In3Al3As2Sb4 [Cm], +0.75% uniaxial strain along [001] / GGA-PBE / longest Al–neighbour distance in the first coordination sphere 2.791 Å / average lateral strain -0.200 %
NbVWS8 [Cm, #8], under 3 GPa / rev-vdW-DF2 / atomic volume 24.3 A^3/atom